HSE06 ΔSCF on r2SCAN+rVV10 geometries predicts that a Br atom (bonded to H, and to Ti of the surface) of intact adsorbed HBr on clean anatase TiO$_2$(101) surface (adsorbate coverage of 0.86 per nm²) (remark: not checked against measurements; at best metastable, as a reacted form is lower) has an E$_B$(Br 3d5/2) − E$_B$(Br 3d5/2, Br bonded to H in HBr gas) of -0.53 eV. PBEsol ΔSCF on r2SCAN+rVV10 geometries predicts that a Br atom (bonded to 3 Co of the surface; one of 3 alike) of reacted SiBr4 (split into BrSi (on Co) and 3 × Br (on Co)) on bare Co(0001) surface (adsorbate coverage of 1.19 per nm²) (remark: not checked against measurements; other products may be lower) has a ΔBE(Br 3d5/2) vs. Br bonded to Si in SiBr$_4$(g) (adsorbate-free surface work function Φ added) of -2.43 eV.